Simulation summary

HgLiCs2Br5 (Cmc21) was studied in r²SCAN+rVV10, where its E_f equals -1.48 eV per atom.